Computed values

formula & system & theory & remark & result \\
\hline
rutile-type TiO$_{2}$ with 1 substitutional Zn on the Ti sublattice and 1 vacancy on the O sublattice per 12-formula-unit cell & lowest arrangement found, stress-free, space group Pm, the ideal rutile cell's axes a ≤ b, single domain at 0 K and fixed strain & r²SCAN+rVV10 with PBEsol's Born charges and ε∞ & this method missed its lab check; the cell is polar, so this may be a frozen ferroelectric's response; undoped rutile TiO2 comes out much too soft & permittivity between fields of ±1 MV/cm (along c) 208; polarization induced by 1 MV/cm (along c, in the stiffer sense) 17.24 μC/cm²; energy density stored at 1 MV/cm (along c, in the stiffer sense) 6.97 J/cm³; polarization induced by 1 MV/cm (along c, in the softer sense) 19.38 μC/cm²; energy density stored at 1 MV/cm (along c, in the softer sense) 8.24 J/cm³ \\
RP-phase Sr$_{2}$TiO$_{4}$ & (001) film at -3% biaxial strain, space group Cmce, the ideal Ruddlesden-Popper cell's axes a ≤ b, single domain at 0 K and fixed strain & r²SCAN+rVV10 with PBEsol's Born charges and ε∞ & this method missed its lab check & permittivity between fields of ±1 MV/cm (normal to the film) 23.4; polarization induced by 1 MV/cm (normal to the film) 1.98 μC/cm²; energy density stored at 1 MV/cm (normal to the film) 0.99 J/cm³ \\
TiO$_{2}$/ZrO$_{2}$ superlattice (rutile phase, (100) stacking) & 2 and 1 cation planes in turn, stress-free, space group Pnn2, the ideal rutile cell's axes, single domain at 0 K and fixed strain & LDA & the same calculation in r2SCAN+rVV10 missed its lab check; the rutile cell can't hold a distortion that may lower it; the cell is polar, so this may be a frozen ferroelectric's response; undoped rutile TiO2 comes out much too soft & permittivity between fields of ±1 MV/cm (normal to the layers) 58.5; polarization induced by 1 MV/cm (normal to the layers) 5.09 μC/cm²; energy density stored at 1 MV/cm (normal to the layers) 2.54 J/cm³ \\
rocksalt MgO with 4 Mg replaced by Be in a supercell of 16 formula units & one quasi-random cell, (111) film at 0% biaxial strain, space group P1, pseudocubic axes a ≤ b ≤ c, single domain at 0 K and fixed strain & LDA & not checked against measurements; for one orientation of the dopants; r2SCAN+rVV10 misses the rise in permittivity seen in real (Be,Mg)O films & permittivity between fields of ±1 MV/cm (normal to the film) 9.14; polarization induced by 1 MV/cm (normal to the film) 0.72 μC/cm²; energy density stored at 1 MV/cm (normal to the film) 0.36 J/cm³ \\
TiO$_{2}$/SnO$_{2}$ superlattice (rutile phase, (110) stacking) & 2 and 1 cation planes in turn, stress-free, space group P2/m, the ideal rutile cell's axes a ≤ b, single domain at 0 K and fixed strain & r²SCAN+rVV10 with PBEsol's Born charges and ε∞ & this method missed its lab check; the rutile cell can't hold a distortion that may lower it; undoped rutile TiO2 comes out much too soft & permittivity between fields of ±1 MV/cm (normal to the layers) 32.9; polarization induced by 1 MV/cm (normal to the layers) 2.83 μC/cm²; energy density stored at 1 MV/cm (normal to the layers) 1.41 J/cm³ \\
rutile-structured TiO$_{2}$ with Ti-site Te substitution (3 in 8 f.u.) & one quasi-random cell, stress-free, space group C2, the ideal rutile cell's axes a ≤ b, single domain at 0 K and fixed strain & LDA & the same calculation in r2SCAN+rVV10 missed its lab check; the cell is polar, so this may be a frozen ferroelectric's response; undoped rutile TiO2 comes out much too soft & permittivity between fields of ±1 MV/cm (along c) 106; polarization induced by 1 MV/cm (along c) 9.26 μC/cm²; energy density stored at 1 MV/cm (along c) 4.56 J/cm³ \\
anatase TiO2 with 1 La for Ti and 1 F for O in 8 formula units & lowest arrangement found, stress-free, space group P1, the ideal anatase cell's axes a ≤ b, single domain at 0 K and fixed strain & PBEsol & the same calculation in r2SCAN+rVV10 missed its lab check; functionals give different space groups; seems to include a switch that may be irreversible; the cell is polar, so this may be a frozen ferroelectric's response & permittivity between fields of ±1 MV/cm (along b) 117; polarization induced by 1 MV/cm (along b, in the stiffer sense) 7.69 μC/cm²; energy density stored at 1 MV/cm (along b, in the stiffer sense) 3.34 J/cm³; polarization induced by 1 MV/cm (along b, in the softer sense) 12.82 μC/cm²; energy density stored at 1 MV/cm (along b, in the softer sense) 3.63 J/cm³ \\
rutile TiO2 with 2 Lu for Ti and 1 O vacancy in 12 formula units & lowest arrangement found, stress-free, space group Pm, the ideal rutile cell's axes a ≤ b, single domain at 0 K and fixed strain & PBEsol & the same calculation in r2SCAN+rVV10 missed its lab check; the rutile cell can't hold a distortion that may lower it; the cell is polar, so this may be a frozen ferroelectric's response; undoped rutile TiO2 comes out much too soft & permittivity between fields of ±1 MV/cm (along c) 56.8; polarization induced by 1 MV/cm (along c, in the stiffer sense) 4.37 μC/cm²; energy density stored at 1 MV/cm (along c, in the stiffer sense) 2.14 J/cm³; polarization induced by 1 MV/cm (along c, in the softer sense) 5.52 μC/cm²; energy density stored at 1 MV/cm (along c, in the softer sense) 2.91 J/cm³ \\
calcium-doped TiO$_{2}$ anatase (2 Ca in place of titanium and 2 vacant oxygen sites in 8 formula units) & lowest arrangement found, stress-free, space group P-1, the ideal anatase cell's axes a ≤ b, single domain at 0 K and fixed strain & r²SCAN+rVV10 with PBEsol's Born charges and ε∞ & this method missed its lab check; the anatase cell is probably only metastable; the anatase cell is partly reconstructed & permittivity between fields of ±1 MV/cm (along c) 16.4; polarization induced by 1 MV/cm (along c) 1.37 μC/cm²; energy density stored at 1 MV/cm (along c) 0.69 J/cm³ \\
8-formula-unit BaTiO$_{3}$ perovskite supercell with 5 Ca substituted for Ba & one quasi-random cell, stress-free, space group Pmm2, pseudocubic axes a ≤ b ≤ c, single domain at 0 K and fixed strain & PBEsol & the same calculation in r2SCAN+rVV10 missed its lab check; the perovskite cell's tilts and polarity may come from its cation order; the cell is polar, so this may be a frozen ferroelectric's response & permittivity between fields of ±1 MV/cm (along a) 134; polarization induced by 1 MV/cm (along a) 11.76 μC/cm²; energy density stored at 1 MV/cm (along a) 5.24 J/cm³ \\
Ruddlesden-Popper Ba2HfO4 & (001) film at +2% biaxial strain, space group I4/mmm, the ideal Ruddlesden-Popper cell's axes a ≤ b, single domain at 0 K and fixed strain & r²SCAN+rVV10 with PBEsol's Born charges and ε∞ & not checked against measurements; functionals give different space groups & permittivity between fields of ±1 MV/cm (normal to the film) 16.9; polarization induced by 1 MV/cm (normal to the film) 1.40 μC/cm²; energy density stored at 1 MV/cm (normal to the film) 0.70 J/cm³ \\
perovskite modification of BaSnO$_{3}$ & (001) film at +3% biaxial strain, space group Fmmm, pseudocubic axes a ≤ b, single domain at 0 K and fixed strain & LDA & not checked against measurements; its symmetry isn't settled; the gap is narrow, which makes responses unsure & permittivity between fields of ±1 MV/cm (normal to the film) 18.2; polarization induced by 1 MV/cm (normal to the film) 1.52 μC/cm²; energy density stored at 1 MV/cm (normal to the film) 0.75 J/cm³ \\
rutile-type TiO$_{2}$ with 2 substitutional Al on the Ti sublattice and 1 vacancy on the O sublattice per 8-formula-unit cell & lowest arrangement found, (110) film strained 50% of the way to the lattice of IrO2, space group Cm, the ideal rutile cell's axes a ≤ b, single domain at 0 K and fixed strain & r²SCAN+rVV10 with PBEsol's Born charges and ε∞ & this method missed its lab check; undoped rutile TiO2 comes out much too soft & permittivity between fields of ±1 MV/cm (normal to the film) 33.1; polarization induced by 1 MV/cm (normal to the film, in the stiffer sense) 2.68 μC/cm²; energy density stored at 1 MV/cm (normal to the film, in the stiffer sense) 1.32 J/cm³ \\
perovskite-type SrTiO$_{3}$/BaTiO$_{3}$ superlattice with (001) interfaces & 3 and 1 cation planes in turn, stress-free, space group Pc, pseudocubic axes a ≤ b, single domain at 0 K and fixed strain & LDA & the same calculation in r2SCAN+rVV10 missed its lab check; seems to include a switch that may be irreversible; the cell is polar, so this may be a frozen ferroelectric's response; its symmetry isn't settled; omits the quantum motion that keeps real SrTiO3 non-polar & permittivity between fields of ±1 MV/cm (normal to the layers) 240; polarization induced by 1 MV/cm (normal to the layers, in the stiffer sense) 14.24 μC/cm²; energy density stored at 1 MV/cm (normal to the layers, in the stiffer sense) 5.25 J/cm³; polarization induced by 1 MV/cm (normal to the layers, in the softer sense) 28.02 μC/cm²; energy density stored at 1 MV/cm (normal to the layers, in the softer sense) 5.91 J/cm³ \\
perovskite modification of LaYO$_{3}$ & stress-free, space group Pnma, pseudocubic axes a ≤ b ≤ c, single domain at 0 K and fixed strain & LDA & not checked against measurements & permittivity between fields of ±1 MV/cm (along c) 60.3; polarization induced by 1 MV/cm (along c) 5.25 μC/cm²; energy density stored at 1 MV/cm (along c) 2.74 J/cm³ \\
4-formula-unit SrTiO$_{3}$ perovskite supercell with 1 Hf substituted for Ti & (111) film clamped to the lattice of SrRuO3, space group P1, pseudocubic axes a ≤ b ≤ c, single domain at 0 K and fixed strain & r²SCAN+rVV10 with PBEsol's Born charges and ε∞ & this method missed its lab check; for one orientation of the dopants; seems to include a switch that may be irreversible; the cell is polar, so this may be a frozen ferroelectric's response; omits the quantum motion that keeps real SrTiO3 non-polar & permittivity between fields of ±1 MV/cm (normal to the film) 147; polarization induced by 1 MV/cm (normal to the film, in the stiffer sense) 11.19 μC/cm²; energy density stored at 1 MV/cm (normal to the film, in the stiffer sense) 4.51 J/cm³ \\